First-principles data

r2SCAN+rVV10 gives a surface Ta atom (bonded to 3 N, and to 2 Cl of the adsorbate; level with the adsorbate-free surface's top heavy atom; one of 2 alike) beside reacted MoCl5 (split into Cl2Mo (on Ta) and 3 × Cl (on Ta)) on bare θ-TaN(0001), ending in Ta (coverage 1.12 per nm²) (remark: the surface is metastable, as it has a lower form; other products may be lower) a shortest Ta-N bond distance of 2.22 Å, a Ta-N bond length (max) of 2.25 Å, a minimum substrate–adsorbate bond length d(Ta–Cl) of 2.51 Å and a d_max(Ta–Cl_ads) of 2.64 Å.